{"compound": "Y4MgAl2", "space_group": "R-3m, #166", "method": "DFT-r2SCAN", "remark": "metallic, and in good metals electrons carry most of the heat", "B/G": 1.70, "longitudinal sound velocity [km/s]": 4.89, "shear wave velocity [km/s]": 2.81, "average acoustic velocity [km/s]": 3.12, "θD [K]": 309, "κL,min [W/mK]": 0.65}
{"compound": "Y3GaN2", "space_group": "P63/mmc, #194", "method": "DFT-r2SCAN", "remark": "metallic, and in good metals electrons carry most of the heat", "B/G": 1.52, "longitudinal sound velocity [km/s]": 6.16, "shear wave velocity [km/s]": 3.65, "average acoustic velocity [km/s]": 4.04, "θD [K]": 459, "κL,min [W/mK]": 1.1}
{"compound": "La3Pd3Al8", "space_group": "Immm, #71", "method": "DFT-r2SCAN", "remark": "metallic, and in good metals electrons carry most of the heat", "B/G": 1.63, "longitudinal sound velocity [km/s]": 5.29, "shear wave velocity [km/s]": 3.07, "average acoustic velocity [km/s]": 3.41, "θD [K]": 372, "κL,min [W/mK]": 0.85}
{"compound": "La2C2S", "space_group": "C2/c, #15", "method": "DFT-r2SCAN", "remark": "metallic, and in good metals electrons carry most of the heat", "B/G": 1.93, "longitudinal sound velocity [km/s]": 5.06, "shear wave velocity [km/s]": 2.80, "average acoustic velocity [km/s]": 3.12, "θD [K]": 338, "κL,min [W/mK]": 0.78}